First-principles data

Compound	Case	Method	Harmonic wavenumber of the lowest-frequency vibrational mode [cm⁻¹]
gaseous ZrC14H28O5, the monomer of Zr2(acac)2(OiPr)6	from the crystal with space group P-1, 1 formula unit per primitive cell	rev-vdW-DF2	13